Calculated properties

## bcc Na(110) deposited on CsCl-type LiTl(110)
r²SCAN+rVV10 results
work per unit area to separate the interface into two free surfaces: 0.818 J/m2
shortest nearest-neighbor distance across the interface: 2.89 Å
contact potential: -0.671 eV

## cubic Ge(111) deposited on cubic SrF₂(111)
r²SCAN+rVV10 results
work per unit area to separate the interface into two free surfaces: 0.359 J/m2
shortest nearest-neighbor distance across the interface: 3.38 Å
interface dipole: 0.0850 eV